compound	symmetry	functional	result
orthorhombic Si2N3H	Cmc21, orthorhombic	DFT-r2SCAN	volumetric mass density 2.74 g cm⁻³; decomposition energy (negative if stable) -20 meV/atom; cohesive energy 5.43 eV atom⁻¹
cubic In3AlBi4	P-43m, cubic	r2SCAN+rVV10	volumetric mass density 7.56 g cm⁻³; decomposition energy (negative if stable) 88 meV/atom; cohesive energy 2.68 eV atom⁻¹; density of states at the Fermi energy 0.26 per eV per atom